With ωB97M-V/SMD//B3LYP-D4 with no outer waters, we obtain for aqueous [Ti(C4H3O5)(OH)3]²⁻ (distorted octahedral, singlet, ligand bound by 1 alcohol O and 2 carboxyl O; ligand, in any protonation state: L-malate) a Wiberg bond order from Ti to the ligand's alcohol O of 0.74, a lowest Ti–O(carboxyl) Wiberg bond index of 0.32, a Ti–O(ligand carboxyl) Wiberg bond order (max.) of 0.34, a smallest Wiberg bond order among the Ti–OH bonds of 0.81 and a maximum Ti–OH Wiberg bond index of 0.85.